First-principles data

| crystal | case | functional | remark | thermochemical threshold energy at 0 K [eV] |
|---|---|---|---|---|
| gas-phase dissociative electron attachment e⁻ + MoCl4(NCMe) → MoCl3(NCMe)⁻ (rearranged) + Cl | NCMe: acetonitrile | r2SCAN-D4//ωB97X-D3(BJ) | not checked against measurements | 1.03 |